Relaxed structures from a DFT study of Fe on Bi's site in BiSbTe3 (P2/m)

They can include metastable forms and reference structures, such as a clean host or a free molecule. Learned potentials proposed many of the starting structures, and made any amorphous part.

A periodic cell (Bi9FeSb10Te30, charge -1, atomic moments summing to 3.7 μB), relaxed in r2SCAN+rVV10 with forces of up to 0.10 eV/Å left:
50
Lattice="-7.5259 8.6777 0.0044 5.0161 4.3389 10.3884 2.5098 8.6777 -10.3928" pbc="T T T"
Sb 1.337 10.832 -8.414
Bi -2.483 13.081 -8.359
Te -3.673 15.435 -6.871
Te 0.107 8.677 -6.711
Te 0.12 13.001 -6.691
Te -1.213 6.504 -3.755
Te -1.222 10.847 -3.754
Te 2.434 8.685 -3.704
Te -5.096 13.05 -3.691
Te 2.461 12.981 -3.69
Te -1.228 15.13 -3.716
Sb 1.243 6.509 -1.986
Bi -2.507 8.672 -2.031
Sb 1.264 10.832 -1.988
Sb -6.315 10.865 -1.986
Bi -2.533 12.961 -1.983
Bi 5.084 12.991 -1.967
Sb 1.261 15.129 -1.963
Bi -2.488 17.316 -2.016
Te -0.001 4.329 -0.039
Te -0.002 8.673 0.006
Te 3.742 10.843 0.005
Te 0.004 13.012 0.005
Te -3.762 15.182 0.01
Te 3.751 15.184 -0.006
Te 0.008 17.336 0.009
Te -3.863 6.647 0.081
Te -7.415 8.676 0.051
Te -3.84 10.715 0.093
Fe -4.962 8.68 1.907
Bi 2.482 4.301 2.025
Sb -1.29 6.529 1.997
Sb -1.287 10.834 2.007
Sb 6.341 10.896 1.973
Bi 2.493 13.032 2.038
Sb -1.226 15.21 2.002
Bi 2.487 8.674 2.055
Te 1.35 1.937 3.518
Te -2.69 8.665 3.46
Te 5.136 8.692 3.688
Te -2.444 12.991 3.697
Te 1.168 6.492 3.766
Te 1.183 10.831 3.768
Te 1.21 15.223 3.768
Te -3.715 10.831 6.643
Te 3.772 6.532 6.66
Te -0.121 8.668 6.688
Te -0.098 13.021 6.689
Bi 2.469 8.705 8.377
Sb -1.266 10.836 8.384

A periodic cell (Bi9FeSb10Te30, charge +1, atomic moments summing to 2.3 μB), relaxed in r2SCAN+rVV10 with forces of up to 0.17 eV/Å left:
50
Lattice="-7.5259 8.6777 0.0044 5.0161 4.3389 10.3884 2.5098 8.6777 -10.3928" pbc="T T T"
Sb 1.326 10.831 -8.427
Bi -2.48 13.058 -8.345
Te -3.63 15.493 -6.94
Te 0.11 8.66 -6.712
Te 0.128 12.981 -6.677
Te -1.215 6.521 -3.765
Te -1.197 10.842 -3.755
Te 2.439 8.664 -3.678
Te 2.478 12.986 -3.698
Te -5.098 13.059 -3.696
Te -1.204 15.151 -3.721
Sb 1.25 6.502 -1.975
Bi -2.508 8.675 -2.035
Sb 1.251 10.796 -1.981
Sb -6.313 10.864 -2.009
Bi -2.504 12.997 -2.042
Bi 5.047 12.982 -2.005
Bi -2.487 17.329 -2.005
Sb 1.264 15.146 -1.95
Te -0.045 4.342 -0.031
Te 0.005 8.686 0.007
Te 3.768 10.852 0.006
Te -0.013 12.989 0.022
Te -3.764 15.176 0.006
Te 3.757 15.183 -0.002
Te 0.04 17.324 -0.004
Te -7.37 8.676 0.065
Te -3.864 10.673 0.14
Te -3.868 6.69 0.156
Fe -5.001 8.679 1.789
Bi 2.482 4.317 2.002
Sb -1.297 6.514 2.048
Sb -1.285 10.851 2.047
Sb 6.312 10.904 1.985
Sb -1.231 15.216 2.033
Bi 2.468 8.669 2.092
Bi 2.479 13.037 2.055
Te 1.377 1.883 3.467
Te -2.744 8.659 3.468
Te 5.133 8.704 3.7
Te -2.468 13.003 3.703
Te 1.182 6.474 3.801
Te 1.176 10.828 3.804
Te 1.214 15.211 3.792
Te 3.776 6.542 6.612
Te -0.139 8.66 6.686
Te -3.694 10.833 6.651
Te -0.1 13.048 6.688
Bi 2.495 8.68 8.301
Sb -1.275 10.837 8.375

A periodic cell (Bi9FeSb10Te30, charge +1, atomic moments summing to 3.8 μB), relaxed in r2SCAN+rVV10 with forces of up to 0.18 eV/Å left:
50
Lattice="-7.5259 8.6777 0.0044 5.0161 4.3389 10.3884 2.5098 8.6777 -10.3928" pbc="T T T"
Sb 1.313 10.828 -8.44
Bi -2.499 13.075 -8.322
Te -3.663 15.437 -6.861
Te 0.096 8.672 -6.728
Te 0.115 12.988 -6.69
Te -1.201 6.528 -3.769
Te -1.205 10.845 -3.764
Te 2.437 8.688 -3.688
Te 2.468 12.991 -3.708
Te -5.09 13.065 -3.703
Te -1.23 15.143 -3.737
Sb 1.249 6.508 -1.985
Bi -2.497 8.68 -2.046
Sb 1.254 10.818 -1.988
Sb -6.288 10.871 -2.009
Bi -2.512 12.982 -2.026
Bi 5.048 12.988 -2.009
Sb 1.253 15.132 -1.974
Bi -2.504 17.325 -2.011
Te -0.014 4.335 -0.04
Te 3.758 6.497 0.018
Te -7.437 8.678 0.032
Te 0 8.687 0.006
Te 3.769 10.849 0.012
Te -0.006 13.005 0.007
Te 3.749 15.187 0.006
Te 0.021 17.331 0.011
Te -3.86 10.699 0.111
Te -3.867 6.666 0.152
Fe -4.973 8.657 1.83
Bi 2.493 4.29 2.019
Sb -1.276 6.525 2.041
Sb 6.332 10.901 1.975
Sb -1.231 15.22 2.033
Bi 2.481 8.666 2.081
Sb -1.281 10.844 2.052
Bi 2.475 13.036 2.064
Te 1.358 1.878 3.477
Te -2.652 8.662 3.524
Te 5.128 8.71 3.691
Te -2.465 13.006 3.717
Te 1.184 6.468 3.78
Te 1.166 10.831 3.792
Te 1.204 15.203 3.79
Te 3.786 6.545 6.627
Te -3.704 10.831 6.642
Te -0.126 8.674 6.688
Te -0.09 13.022 6.675
Bi 2.505 8.689 8.32
Sb -1.277 10.843 8.367

A periodic cell (Bi9FeSb10Te30, charge +3, atomic moments summing to 3.7 μB), relaxed in r2SCAN+rVV10 with forces of up to 0.11 eV/Å left:
50
Lattice="-7.5259 8.6777 0.0044 5.0161 4.3389 10.3884 2.5098 8.6777 -10.3928" pbc="T T T"
Sb 1.298 10.854 -8.38
Bi -2.511 13.047 -8.336
Te -3.661 15.465 -6.9
Te 0.102 8.661 -6.678
Te 0.105 12.989 -6.663
Te -1.19 6.536 -3.788
Te -1.187 10.849 -3.786
Te 2.455 8.657 -3.724
Te -5.107 13.036 -3.709
Te 2.48 12.969 -3.724
Te -1.199 15.153 -3.732
Bi -2.486 8.68 -2.061
Sb 1.253 6.5 -1.999
Sb 1.261 10.78 -2.021
Sb -6.292 10.868 -2.02
Bi -2.496 13.005 -2.043
Bi 5.036 12.981 -2.037
Bi -2.491 17.34 -2.008
Sb 1.249 15.157 -1.948
Te -0.019 4.336 -0.018
Te 0.001 8.662 0.025
Te 3.765 10.839 0.002
Te -0.004 12.992 0.018
Te -3.765 15.168 0.016
Te 3.761 15.188 0.011
Te 0.037 17.333 -0.007
Te -7.345 8.66 0.113
Te -3.875 10.674 0.147
Te -3.862 6.677 0.16
Fe -5.05 8.675 1.751
Bi 2.473 4.32 2.027
Sb -1.292 10.842 2.045
Sb 6.315 10.92 2.01
Sb -1.253 15.206 2.036
Sb -1.298 6.551 2.058
Bi 2.485 8.69 2.098
Bi 2.47 13.032 2.066
Te 1.362 1.873 3.484
Te -2.762 8.673 3.479
Te 5.134 8.696 3.714
Te -2.466 12.994 3.704
Te 1.173 6.482 3.809
Te 1.167 10.825 3.811
Te 1.194 15.199 3.794
Te 3.799 6.554 6.599
Te -3.657 10.824 6.627
Te -0.11 8.683 6.675
Te -0.092 13.054 6.664
Bi 2.509 8.682 8.32
Sb -1.249 10.845 8.367

A periodic cell (Bi9FeSb10Te30, charge +3, atomic moments summing to 2.3 μB), relaxed in r2SCAN+rVV10:
50
Lattice="-7.5259 8.6777 0.0044 5.0161 4.3389 10.3884 2.5098 8.6777 -10.3928" pbc="T T T"
Sb 1.3 10.82 -8.388
Bi -2.502 13.03 -8.346
Te -3.648 15.498 -6.937
Te 0.092 8.673 -6.69
Te 0.115 12.989 -6.684
Te -1.19 6.531 -3.767
Te -1.18 10.869 -3.771
Te 2.45 8.656 -3.71
Te -5.107 13.02 -3.69
Te 2.49 12.983 -3.706
Te -1.207 15.156 -3.719
Bi -2.467 8.694 -2.067
Bi 5.015 12.975 -2.083
Sb 1.249 6.487 -1.992
Sb 1.263 10.773 -2.003
Sb -6.295 10.857 -2.021
Bi -2.486 13.021 -2.049
Bi -2.501 17.34 -2.019
Sb 1.246 15.167 -1.919
Te -0.029 4.36 -0.011
Te 0.005 8.672 0.012
Te 3.762 10.86 0.005
Te -0.002 12.992 0.014
Te -3.753 15.17 0.026
Te 3.772 15.182 0.011
Te 0.033 17.346 -0.003
Te -3.868 6.697 0.158
Te -7.294 8.676 0.194
Te -3.894 10.647 0.17
Fe -5.036 8.654 1.749
Bi 2.497 4.334 2.027
Sb -1.287 6.494 2.023
Sb -1.294 10.86 1.998
Sb 6.295 10.911 2.001
Sb -1.246 15.224 2.044
Bi 2.483 8.688 2.103
Bi 2.456 13.028 2.092
Te -2.858 8.663 3.381
Te 1.413 1.813 3.468
Te 5.129 8.697 3.726
Te -2.449 13.003 3.693
Te 1.163 6.487 3.8
Te 1.144 10.817 3.804
Te 1.198 15.211 3.802
Te 3.787 6.552 6.6
Te -3.665 10.824 6.627
Te -0.118 8.7 6.713
Te -0.089 13.057 6.687
Bi 2.52 8.672 8.323
Sb -1.247 10.852 8.373

A periodic cell (Bi9FeSb10Te30, charge -2, atomic moments summing to 3.1 μB), relaxed in r2SCAN+rVV10:
50
Lattice="-7.5259 8.6777 0.0044 5.0161 4.3389 10.3884 2.5098 8.6777 -10.3928" pbc="T T T"
Sb 1.33 10.835 -8.421
Bi -2.493 13.09 -8.348
Te -3.639 15.419 -6.869
Te 0.112 8.676 -6.724
Te 0.115 12.996 -6.711
Te -1.246 6.5 -3.763
Te -1.221 10.843 -3.751
Te 2.426 8.684 -3.686
Te 2.475 12.983 -3.664
Te -5.114 13.051 -3.679
Te -1.223 15.129 -3.703
Sb 1.249 6.5 -1.998
Bi -2.504 8.68 -2.032
Sb 1.299 10.832 -1.98
Sb -6.31 10.862 -1.957
Bi -2.527 12.955 -1.984
Bi 5.09 13.006 -1.96
Bi -2.472 17.315 -2.023
Sb 1.273 15.142 -1.945
Te -0.021 4.337 -0.049
Te 3.749 6.498 -0.003
Te -0.006 8.675 0.009
Te 3.763 10.835 0.011
Te -0.001 13.013 -0.005
Te 3.756 15.185 0.001
Te 0.011 17.334 0.007
Te -3.85 6.627 0.068
Te -7.402 8.687 0.058
Te -3.841 10.734 0.069
Bi 2.474 4.286 2.022
Sb -1.294 6.529 1.995
Fe -4.95 8.673 1.951
Sb -1.307 10.824 1.999
Sb 6.347 10.887 1.997
Bi 2.49 13.023 2.033
Sb -1.235 15.208 1.991
Bi 2.47 8.672 2.054
Te 1.361 1.946 3.527
Te -2.668 8.663 3.463
Te 5.135 8.694 3.669
Te -2.458 12.994 3.677
Te 1.225 15.214 3.748
Te 1.187 6.486 3.75
Te 1.179 10.837 3.752
Te -3.723 10.839 6.646
Te 3.758 6.528 6.653
Te -0.152 8.683 6.703
Te -0.11 13.028 6.7
Bi 2.449 8.707 8.357
Sb -1.262 10.856 8.391

A periodic cell (Bi9FeSb10Te30, atomic moments summing to 1.2 μB), relaxed in r2SCAN+rVV10:
50
Lattice="-7.5259 8.6777 0.0044 5.0161 4.3389 10.3884 2.5098 8.6777 -10.3928" pbc="T T T"
Sb 1.33 10.823 -8.428
Bi -2.483 13.057 -8.348
Te -3.588 15.544 -7.018
Te 0.117 8.673 -6.723
Te 0.12 12.994 -6.693
Te -1.208 10.853 -3.751
Te -1.208 6.51 -3.748
Te 2.439 8.684 -3.682
Te 2.486 12.986 -3.687
Te -5.093 13.063 -3.682
Te -1.215 15.147 -3.698
Sb 1.248 6.511 -1.982
Bi -2.511 8.679 -2.014
Sb 1.25 10.805 -1.981
Sb -6.303 10.871 -1.975
Bi -2.505 13.012 -2.03
Bi 5.03 12.98 -2.003
Bi -2.503 17.331 -1.993
Sb 1.27 15.15 -1.924
Te -0.022 4.358 -0.028
Te 0.002 8.69 0.015
Te 3.757 10.856 0.014
Te -0.005 12.997 0.019
Te -3.756 15.181 0.019
Te 3.759 15.186 -0.001
Te 0.027 17.329 0.004
Te -7.326 8.688 0.118
Te -3.902 6.724 0.172
Te -3.898 10.651 0.167
Fe -5.019 8.686 1.741
Bi 2.49 4.329 2.017
Sb -1.315 6.509 2.012
Sb -1.307 10.85 2.011
Sb 6.321 10.897 1.978
Sb -1.235 15.215 2.029
Bi 2.472 8.672 2.087
Bi 2.475 13.039 2.066
Te -2.869 8.666 3.35
Te 1.429 1.825 3.39
Te 5.141 8.702 3.698
Te -2.456 13.009 3.696
Te 1.162 6.487 3.788
Te 1.162 10.834 3.786
Te 1.206 15.226 3.791
Te 3.777 6.541 6.645
Te -0.136 8.672 6.712
Te -3.69 10.829 6.664
Te -0.099 13.039 6.719
Bi 2.496 8.674 8.328
Sb -1.27 10.843 8.407

A periodic cell (Bi9FeSb10Te30, atomic moments summing to 3 μB), relaxed in r2SCAN+rVV10 with forces of up to 0.12 eV/Å left:
50
Lattice="-7.5259 8.6777 0.0044 5.0161 4.3389 10.3884 2.5098 8.6777 -10.3928" pbc="T T T"
Sb 1.322 10.829 -8.455
Bi -2.486 13.069 -8.345
Te -3.62 15.509 -6.954
Te 0.106 8.671 -6.738
Te 0.118 12.982 -6.702
Te -1.21 6.519 -3.758
Te 2.428 8.689 -3.68
Te -1.228 10.838 -3.744
Te 2.452 12.988 -3.693
Te -5.09 13.07 -3.686
Te -1.246 15.129 -3.715
Sb 1.247 6.519 -1.98
Bi -2.51 8.67 -2.02
Sb 1.243 10.824 -1.988
Sb -6.3 10.874 -1.987
Bi -2.514 12.987 -2.008
Bi 5.06 12.988 -1.984
Sb 1.261 15.131 -1.971
Bi -2.505 17.325 -2.001
Te -0.016 4.337 -0.042
Te 3.759 6.497 0.018
Te -7.461 8.673 0.004
Te -0.002 8.685 0.016
Te 3.754 10.851 0.011
Te -0.001 13.004 0.007
Te 3.746 15.197 -0.007
Te 0.015 17.328 0.009
Te -3.882 10.658 0.144
Te -3.894 6.706 0.188
Fe -4.94 8.673 1.821
Bi 2.49 4.296 2.011
Sb -1.276 6.532 2.043
Sb 6.321 10.903 1.95
Sb -1.228 15.218 2.026
Bi 2.483 8.661 2.078
Sb -1.268 10.834 2.062
Bi 2.484 13.047 2.059
Te 1.393 1.838 3.446
Te -2.639 8.659 3.512
Te 5.136 8.708 3.685
Te -2.463 12.997 3.708
Te 1.189 6.47 3.789
Te 1.191 10.838 3.788
Te 1.204 15.215 3.788
Te 3.785 6.54 6.626
Te -0.126 8.659 6.682
Te -3.711 10.83 6.65
Te -0.097 13.023 6.697
Bi 2.498 8.669 8.309
Sb -1.276 10.842 8.375

A periodic cell (Bi9FeSb10Te30, atomic moments summing to 4.4 μB), relaxed in r2SCAN+rVV10 with forces of up to 0.10 eV/Å left:
50
Lattice="-7.5259 8.6777 0.0044 5.0161 4.3389 10.3884 2.5098 8.6777 -10.3928" pbc="T T T"
Sb 1.323 10.823 -8.418
Bi -2.491 13.064 -8.355
Te -3.665 15.444 -6.886
Te 0.102 8.674 -6.704
Te 0.116 13.001 -6.693
Te -1.208 6.504 -3.755
Te -1.213 10.855 -3.759
Te 2.443 8.682 -3.704
Te -5.097 13.034 -3.684
Te 2.474 12.993 -3.688
Te -1.222 15.133 -3.717
Sb 1.246 6.509 -1.983
Bi -2.492 8.677 -2.036
Sb 1.261 10.826 -1.991
Sb -6.305 10.853 -2.005
Bi -2.52 12.975 -1.99
Bi 5.065 12.99 -1.977
Sb 1.255 15.14 -1.962
Bi -2.494 17.322 -2.006
Te -0.005 4.343 -0.021
Te 0.001 8.675 0.002
Te 3.746 10.847 0.012
Te 0.001 13 0.011
Te -3.76 15.182 0.016
Te 3.758 15.182 0.006
Te 0.009 17.342 0.01
Te -3.867 6.653 0.092
Te -7.394 8.676 0.087
Te -3.848 10.704 0.106
Fe -4.978 8.674 1.866
Bi 2.496 4.316 2.025
Sb -1.29 6.509 1.979
Sb -1.287 10.848 1.99
Sb 6.324 10.89 1.975
Bi 2.491 13.034 2.05
Sb -1.229 15.215 2.008
Bi 2.483 8.676 2.059
Te 1.361 1.924 3.514
Te -2.726 8.662 3.457
Te 5.129 8.692 3.694
Te -2.441 12.996 3.698
Te 1.161 6.487 3.763
Te 1.164 10.83 3.766
Te 1.21 15.224 3.773
Te -3.712 10.831 6.645
Te 3.78 6.533 6.654
Te -0.118 8.672 6.694
Te -0.094 13.032 6.688
Bi 2.494 8.695 8.374
Sb -1.272 10.834 8.373

A periodic cell (Bi9FeSb10Te30, charge +2, atomic moments summing to 3.1 μB), relaxed in r2SCAN+rVV10 with forces of up to 0.16 eV/Å left:
50
Lattice="-7.5259 8.6777 0.0044 5.0161 4.3389 10.3884 2.5098 8.6777 -10.3928" pbc="T T T"
Sb 1.313 10.821 -8.403
Bi -2.499 13.058 -8.35
Te -3.658 15.481 -6.914
Te 0.097 8.665 -6.687
Te 0.113 12.989 -6.677
Te -1.202 6.528 -3.774
Te -1.187 10.846 -3.767
Te 2.444 8.665 -3.709
Te -5.11 13.032 -3.703
Te 2.476 12.99 -3.707
Te -1.203 15.154 -3.736
Sb 1.25 6.498 -1.984
Bi -2.489 8.677 -2.048
Sb -6.3 10.847 -2.011
Sb 1.261 10.787 -1.989
Bi -2.5 13.002 -2.044
Bi 5.046 12.978 -2.034
Bi -2.497 17.333 -2.013
Sb 1.255 15.149 -1.938
Te -0.018 4.343 -0.017
Te 0.005 8.678 0.013
Te 3.761 10.85 0.002
Te -0.007 12.998 0.017
Te -3.764 15.176 0.014
Te 3.757 15.184 0.009
Te 0.026 17.335 -0.004
Te -3.869 6.68 0.145
Te -7.359 8.678 0.112
Te -3.873 10.675 0.144
Fe -5.009 8.672 1.784
Bi 2.49 4.319 2.015
Sb -1.296 6.521 2.044
Sb -1.289 10.843 2.042
Sb 6.307 10.914 1.995
Sb -1.242 15.217 2.036
Bi 2.479 8.679 2.085
Bi 2.473 13.033 2.063
Te 1.375 1.869 3.473
Te -2.748 8.664 3.472
Te 5.134 8.707 3.712
Te -2.459 12.998 3.707
Te 1.171 6.48 3.795
Te 1.166 10.826 3.798
Te 1.203 15.212 3.788
Te 3.795 6.554 6.603
Te -3.68 10.816 6.623
Te -0.128 8.684 6.694
Te -0.087 13.044 6.675
Bi 2.506 8.684 8.323
Sb -1.266 10.847 8.377

A periodic cell (Bi9FeSb10Te30, charge +2, atomic moments summing to 4.4 μB), relaxed in r2SCAN+rVV10 with forces of up to 0.18 eV/Å left:
50
Lattice="-7.5259 8.6777 0.0044 5.0161 4.3389 10.3884 2.5098 8.6777 -10.3928" pbc="T T T"
Sb 1.302 10.851 -8.425
Bi -2.509 13.066 -8.304
Te -3.674 15.419 -6.848
Te 0.103 8.67 -6.716
Te 0.117 12.984 -6.673
Te -1.189 6.539 -3.786
Te -1.199 10.856 -3.779
Te 2.448 8.679 -3.709
Te 2.48 12.965 -3.712
Te -5.092 13.069 -3.709
Te -1.224 15.143 -3.732
Bi -2.495 8.686 -2.061
Sb 1.256 6.511 -2.006
Sb 1.252 10.805 -2.01
Sb -6.281 10.887 -2.01
Bi -2.509 12.987 -2.026
Bi 5.042 12.992 -2.019
Sb 1.244 15.137 -1.98
Bi -2.497 17.331 -2.011
Te -0.017 4.334 -0.043
Te 3.76 6.493 0.016
Te -7.411 8.66 0.049
Te -0.007 8.673 0.021
Te 3.766 10.837 0.01
Te -0.002 12.996 0.005
Te 3.754 15.19 0.003
Te 0.032 17.329 0.002
Te -3.86 10.707 0.113
Te -3.853 6.662 0.161
Fe -5.024 8.66 1.782
Bi 2.474 4.297 2.034
Sb 6.339 10.903 1.99
Sb -1.244 15.213 2.035
Sb -1.283 6.554 2.065
Bi 2.489 8.679 2.096
Sb -1.287 10.839 2.053
Bi 2.478 13.036 2.067
Te 1.347 1.885 3.486
Te -2.678 8.666 3.533
Te 5.128 8.691 3.703
Te -2.469 13.003 3.714
Te 1.182 6.467 3.798
Te 1.17 10.832 3.805
Te 1.197 15.191 3.797
Te 3.786 6.551 6.623
Te -3.686 10.835 6.639
Te -0.113 8.676 6.67
Te -0.09 13.035 6.666
Bi 2.501 8.691 8.314
Sb -1.263 10.842 8.353

A periodic cell (Bi9FeSb10Te30, charge -2, atomic moments summing to 3 μB), relaxed in r2SCAN+rVV10 with forces of up to 0.15 eV/Å left:
50
Lattice="-7.5259 8.6777 0.0044 5.0161 4.3389 10.3884 2.5098 8.6777 -10.3928" pbc="T T T"
Sb 1.35 10.847 -8.395
Bi -2.471 13.089 -8.366
Te -3.607 15.425 -6.903
Te 0.129 8.67 -6.725
Te 0.123 12.994 -6.71
Te -1.21 6.497 -3.757
Te -1.203 10.833 -3.751
Te 2.449 8.675 -3.702
Te -5.082 13.04 -3.684
Te 2.497 12.965 -3.669
Te -1.207 15.109 -3.708
Sb 1.27 6.491 -2.003
Bi -2.486 8.678 -2.032
Sb 1.325 10.825 -1.986
Sb -6.295 10.859 -1.972
Bi -2.502 12.94 -1.986
Bi 5.146 13.01 -1.966
Sb 1.303 15.117 -1.961
Bi -2.451 17.304 -2.034
Te 0.01 4.317 -0.06
Te -3.807 6.577 0.035
Te -7.398 8.667 0.038
Te 0.012 8.657 0.003
Te 3.774 10.831 0.001
Te 0.025 13.005 -0.012
Te -3.748 15.169 -0.004
Te 3.773 15.174 -0.018
Te 0.025 17.323 0.001
Te -3.819 10.689 0.102
Bi 2.506 4.283 2.013
Sb -1.249 6.531 1.997
Bi 2.506 8.672 2.04
Sb -1.268 10.819 2.016
Sb 6.38 10.891 1.987
Bi 2.515 13.028 2.027
Sb -1.205 15.199 1.989
Fe -4.897 8.762 2.073
Te -2.615 8.641 3.484
Te 1.351 1.983 3.556
Te 1.213 6.474 3.742
Te 5.158 8.68 3.668
Te -2.428 12.972 3.686
Te 1.238 15.21 3.748
Te 1.221 10.832 3.755
Te 3.803 6.506 6.647
Te -3.699 10.824 6.639
Te -0.115 8.668 6.685
Te -0.082 13.012 6.687
Bi 2.462 8.717 8.386
Sb -1.231 10.841 8.372

A periodic cell (Bi19FeSb20Te60, charge -2, atomic moments summing to 3.1 μB), relaxed in r2SCAN+rVV10:
100
Lattice="10.0357 4.3389 -10.3972 -2.5098 13.0166 10.3928 12.5419 4.3389 10.384" pbc="T T T"
Te 11.37 6.256 -6.865
Te 7.628 4.332 -6.709
Te 13.868 6.515 -3.752
Te 9.983 4.349 -3.688
Te 6.315 6.464 -3.706
Te 9.982 8.654 -3.691
Bi 4.985 4.263 -1.955
Sb 8.757 6.483 -1.983
Sb 16.318 6.528 -1.986
Bi 12.553 8.685 -2.029
Sb 8.774 10.825 -2.001
Te 7.516 4.333 -0.004
Te 3.759 6.496 -0.004
Te 11.282 6.502 0.018
Te 7.525 8.67 0.003
Te 15.051 8.678 0.009
Te 11.282 10.844 -0.003
Te 18.809 10.851 -0.007
Te 7.528 13.001 -0.015
Te 3.69 2.043 0.065
Bi 2.491 4.263 2.037
Bi 10.002 4.323 2.027
Sb 6.273 6.493 1.991
Sb 13.807 6.504 1.976
Bi 2.495 8.655 2.035
Bi 10.02 8.691 2.028
Bi 17.572 8.676 2.018
Sb 21.409 10.821 1.984
Sb 6.294 10.863 1.991
Sb 13.808 10.864 1.974
Bi 17.555 13.02 2.042
Bi 10.023 13.084 2.025
Sb 6.356 15.224 1.995
Sb 13.755 15.229 1.998
Fe 10.07 17.354 1.967
Te 8.858 15.421 3.514
Te 12.33 17.339 3.479
Te 5.067 4.303 3.697
Te 8.701 6.498 3.746
Te 16.248 6.503 3.737
Te 5.082 8.657 3.683
Te 12.614 8.675 3.671
Te 16.241 10.837 3.738
Te 8.717 10.875 3.744
Te 5.12 13.025 3.68
Te 12.603 13.027 3.679
Te 20.161 12.981 3.673
Te 16.207 15.184 3.741
Te 1.188 6.462 3.752
Te 11.356 10.852 6.643
Te 18.879 15.176 6.633
Te 11.358 6.506 6.652
Te 3.803 6.553 6.692
Te -0.057 8.683 6.728
Te 7.449 8.684 6.714
Te 14.981 8.685 6.712
Te 3.818 10.851 6.653
Te 7.466 13.048 6.704
Te 14.983 13.029 6.704
Te 3.823 15.189 6.653
Te 11.356 15.194 6.655
Te 14.965 17.369 6.702
Te 7.486 4.345 6.752
Bi 17.567 17.342 8.345
Bi 10.112 4.338 8.432
Sb 6.263 6.519 8.449
Sb 13.786 6.493 8.413
Bi 2.492 8.726 8.432
Bi 10.036 8.674 8.367
Sb -1.262 10.833 8.445
Sb 13.788 10.838 8.398
Sb 6.25 10.853 8.4
Bi 2.501 13.011 8.374
Bi 10.043 13.02 8.366
Bi 17.568 12.986 8.367
Sb 6.255 15.192 8.395
Sb 13.788 15.189 8.396
Bi 10.055 17.372 8.363
Te 5.022 8.689 10.391
Te 12.543 8.678 10.372
Te 8.774 10.844 10.39
Te -2.38 13.014 10.448
Te 5.009 13.017 10.384
Te 12.541 13.011 10.39
Te 8.776 15.182 10.394
Te 16.304 15.176 10.395
Te 12.547 17.349 10.407
Te 16.301 19.517 10.379
Te 1.172 10.972 10.459
Sb 11.3 10.828 12.391
Bi 7.497 13.014 12.421
Sb 3.704 15.134 12.405
Sb 11.301 15.182 12.37
Bi 15.069 17.356 12.414
Te 10.094 12.996 14.073
Te 6.158 15.157 14.139
Te 13.734 15.17 14.13
Te 10.089 17.334 14.068
Te 8.846 15.195 17.054
Te 12.464 17.352 17.096

A periodic cell (Bi19FeSb20Te60, charge -1, atomic moments summing to 3.7 μB), relaxed in r2SCAN+rVV10:
100
Lattice="10.0357 4.3389 -10.3972 -2.5098 13.0166 10.3928 12.5419 4.3389 10.384" pbc="T T T"
Te 11.362 6.298 -6.858
Te 7.625 4.341 -6.712
Te 13.873 6.52 -3.764
Te 9.979 4.338 -3.709
Te 6.323 6.464 -3.732
Te 9.976 8.646 -3.713
Bi 5 4.283 -1.973
Sb 8.763 6.49 -2.004
Sb 16.31 6.52 -2.007
Bi 12.552 8.696 -2.041
Sb 8.772 10.828 -2.017
Te 7.524 4.334 -0.006
Te 3.764 6.508 -0.013
Te 11.288 6.507 0.008
Te 7.527 8.673 -0.004
Te 15.057 8.685 -0.001
Te 11.292 10.845 -0.014
Te 7.522 13.004 -0.029
Te 3.692 2.055 0.06
Fe 10.019 17.355 1.885
Bi 2.489 4.287 2.038
Bi 10.007 4.328 2.031
Sb 6.277 6.497 1.99
Sb 13.81 6.512 1.98
Bi 2.494 8.66 2.035
Bi 10.02 8.693 2.03
Bi 17.567 8.678 2.013
Sb 21.414 10.818 1.983
Sb 6.289 10.856 1.997
Sb 13.807 10.864 1.981
Bi 17.555 13.029 2.035
Bi 10.012 13.065 2.02
Sb 6.356 15.213 1.989
Sb 13.747 15.223 1.968
Te 8.847 15.396 3.525
Te 12.328 17.362 3.454
Te 5.074 4.333 3.692
Te 16.25 6.516 3.74
Te 5.085 8.678 3.686
Te 12.613 8.692 3.68
Te 16.241 10.851 3.742
Te 5.112 13.039 3.684
Te 12.596 13.044 3.676
Te 20.158 13.002 3.678
Te 16.201 15.205 3.739
Te 1.184 6.487 3.759
Te 8.706 6.513 3.75
Te 8.713 10.876 3.753
Te 11.362 6.502 6.642
Te 3.827 10.844 6.637
Te 11.358 10.85 6.626
Te 3.827 15.187 6.64
Te 11.358 15.195 6.629
Te 18.881 15.168 6.615
Te 7.496 4.345 6.73
Te 3.816 6.543 6.666
Te -0.062 8.679 6.711
Te 7.459 8.674 6.693
Te 14.989 8.666 6.701
Te 7.473 13.033 6.678
Te 14.987 13.015 6.684
Te 14.962 17.356 6.673
Bi 10.05 13.03 8.35
Bi 17.565 17.344 8.333
Bi 10.094 4.341 8.405
Sb 6.268 6.527 8.42
Sb 13.793 6.503 8.391
Bi 2.499 8.729 8.413
Bi 10.045 8.685 8.358
Sb -1.259 10.844 8.401
Sb 13.789 10.848 8.389
Sb 6.265 10.863 8.381
Bi 2.512 13.016 8.365
Bi 17.569 12.994 8.356
Sb 6.265 15.194 8.376
Sb 13.785 15.19 8.38
Bi 10.055 17.377 8.351
Te 8.783 6.52 10.384
Te 5.024 8.696 10.388
Te 12.548 8.682 10.371
Te 8.78 10.852 10.383
Te 5.016 13.022 10.377
Te 12.545 13.016 10.381
Te 8.781 15.19 10.386
Te 16.306 15.182 10.382
Te 12.548 17.356 10.39
Te 16.309 19.523 10.371
Te 1.177 10.969 10.456
Te -2.36 13.018 10.465
Sb 11.3 10.836 12.395
Bi 7.498 13.02 12.422
Sb 3.708 15.16 12.374
Sb 11.3 15.187 12.372
Bi 15.063 17.357 12.414
Te 10.096 13.02 14.077
Te 6.165 15.175 14.138
Te 13.734 15.188 14.132
Te 10.097 17.358 14.07
Te 8.851 15.19 17.033
Te 12.477 17.35 17.071
